Calculated properties

a mean-field microkinetic model on RPBE//rev-vdW-DF2 (worse than guessing on published processes) run on thermal ALD of Mo on Mo(110) from MoH2(EtCp)2, then CH3CH2I, then H2, doses: 10 Pa for 2 s then 100 Pa for 10 s then 100 Pa for 10 s, with 5 s purges (remark: this model missed its lab check; the precursor already loosens a ligand as it lands; the model has no sink for the precursor's carbon, so any that stays limits growth; unlimited, CVD-like growth from an endless supply of gas, with solid Mo2C favoured) finished: net Mo growth per cycle (100 °C) = 0.25 atoms/nm²
a mean-field microkinetic model on RPBE//rev-vdW-DF2 (worse than guessing on published processes) run on thermal ALD of MoSi2 on Si-terminated hexagonal MoSi2(10-11) from Mo((CH3)3CN)2(N(CH3)2)2, then SiH3N(CH3)2, doses: 10 Pa for 2 s then 100 Pa for 10 s, with 5 s purges (remark: this model missed its lab check; growth from the precursor alone may be false; the model has no sink for the precursor's carbon, so any that stays limits growth; saturation is unsure, as dense layers rebuild the surface; no growth of MoSi2; that may be false, as this functional puts deposition too far uphill) finished: net Mo growth per cycle (400 °C) = 0.00 atoms/nm², net Si growth per cycle (400 °C) = 0.00 atoms/nm²
a mean-field microkinetic model on r2SCAN+rVV10//rev-vdW-DF2 (worse than guessing on published processes) run on thermal ALD of Mo5Si3 on Si-terminated Mo5Si3(110) from Mo((CH3)3CN)2(N(CH3)2)2, then SiH3CH3, doses: 10 Pa for 2 s then 100 Pa for 10 s, with 5 s purges (remark: this model missed its lab check; growth from the precursor alone may be false; the model has no sink for the precursor's carbon, so any that stays limits growth; no growth of Mo5Si3, with solid C favoured; that may be false, as this functional puts deposition too far uphill) finished: net Mo growth per cycle (100 °C) = 0.00 atoms/nm², net Si growth per cycle (100 °C) = 0.00 atoms/nm², net Mo growth per cycle (200 °C) = 0.00 atoms/nm², net Si growth per cycle (200 °C) = 0.082 atoms/nm²
a mean-field microkinetic model on rev-vdW-DF2 (worse than guessing on published processes) run on thermal ALD of Mo2N on Mo/N-terminated β-Mo2N(001) from Mo((CH3)3CN)2(N(CH3)2)2, then N2H4, doses: 10 Pa for 2 s then 100 Pa for 10 s, with 5 s purges (remark: this model missed its lab check; the model lacks some of a nitride's states, so a lack of growth may be false; the model has no sink for the precursor's carbon, so any that stays limits growth; saturation is unsure, as dense layers rebuild the surface; no growth of Mo2N, with solid C favoured; that may be false, as this functional puts deposition too far uphill) finished: net Mo growth per cycle (100 °C) = 0.00 atoms/nm², net N growth per cycle (100 °C) = 0.00 atoms/nm², net Mo growth per cycle (200 °C) = 0.00 atoms/nm², net N growth per cycle (200 °C) = 0.00 atoms/nm², net Mo growth per cycle (300 °C) = 0.00 atoms/nm², net N growth per cycle (300 °C) = 0.00 atoms/nm²